DFT results

1. NiCuIn4, (101)-cut slab, approx. thickness: 7 Å, orientation: {111} (parent cubic basis), substitution: Sn for outermost In: DFT (PBEsol) density of states within about 0.2 eV of the Fermi level 0.473 states/eV per atom
2. Ti6CuTe2, (10-10)-cut slab, thickness t ≈ 12 Å (ordered-cell indices): DFT (PBEsol) lattice constant a 3.569 Å, lattice constant b 7.062 Å, mean distance to the nearest neighbour 2.611 Å, height between the outermost atoms 10.44 Å
3. TaSi3C4 in Amm2, orthorhombic, neutral lithium at an interstitial site, 32 atoms per supercell: HSE06 hybrid DFT density of states within about 0.4 eV of the Fermi level 0.194 states/eV per atom
4. Fe3Pd2 in P4/mmm, tetragonal, palladium-site platinum (site 2 of 2), 12.5% Pt-doped: r2SCAN meta-GGA lattice constant a 2.743 Å, lattice constant c 17.81 Å, mean distance from the doped site to its 12 nearest neighbours 2.689 Å, change in volume per atom 0.253 %
5. VNi2Ga in I4/mmm, (100) surface, 3.9 Å film: HSE06 hybrid DFT work function 4.75 eV
6. PrNiON in Pmmm: vdW-DF2 net magnetic moment 0.38 μB per atom
7. TiIrO4 in I4_1md, tetragonal, (1 1 0) facet, film thickness 9.3 Å: HSE12s calculated smallest direct gap 0.443 eV
8. AgInTe2 in I-42d, tetragonal, tellurium-site bismuth, 1/16 substitution: r2SCAN+rVV10 net spin moment of the cell 1 μB, largest spin moment on one atom 0.302 μB